DFT results

Crystal; Space group; Case; Functional; Result; measured
BaRhPO6; P-31c; -; r²SCAN; mean density of states in a window of roughly ±0.4 eV centred on E_F 0.581 states/eV per atom; -
monoclinic CaCuMg5Zn; C2/m; -; BEEF-vdW; mean density of states in a window of roughly ±0.4 eV centred on E_F 0.460 states/eV per atom; -
trigonal AgCu4In4Ni3; P3m1; -; r²SCAN; mean density of states in a window of roughly ±0.4 eV centred on E_F 0.431 states/eV per atom; -
orthorhombic MoNbS4; Pmma; -; HISS; mean density of states in a window of roughly ±0.4 eV centred on E_F 0.286 states/eV per atom; -
4Hb-tantalum disulfide; -; (0001) biaxial strain, ε = +1.5%; vdW-DF3-opt1; "mean density of states in a window of roughly ±0.4 eV centred on E_F 0.546 states/eV per atom; total energy per atom referenced to zero strain 6.166 meV atom⁻¹; mean in-plane stress σ_∥ (positive = tensile) 3.506 GPa"; -
monoclinic Ge3HgPb2Te6; C2/m; constrained to the Pb2Sn3HgTe6 lattice; r²SCAN; mean density of states in a window of roughly ±0.4 eV centred on E_F 0.360 states/eV per atom; -
L10 MnRh; P4/mmm; constrained to the PtMn lattice; GGA-PBEsol; "mean density of states in a window of roughly ±0.4 eV centred on E_F 1.346 states/eV per atom; highest spin moment of any atom 3.077 μ_B"; unstrained MnRh (tetragonal CuAu (L1_0) type, P4/mmm): ordered moment = 2.3 μB (for Mn, 77 K, neutron diffraction)
rhombohedral AgInSe2 (silver indium selenide); R-3m; -; GGA-PBEsol; mean density of states in a window of roughly ±0.4 eV centred on E_F 0.346 states/eV per atom; -